Al1 C2 Cr2 Ta1 (P63/mmc) was studied in PBEsol, where its net moment equals 0.37 μB per atom.
Within PBEsol, Co6 Ge4 Pd1 (P3m1) is found to have a net moment of 0.29 μB per atom.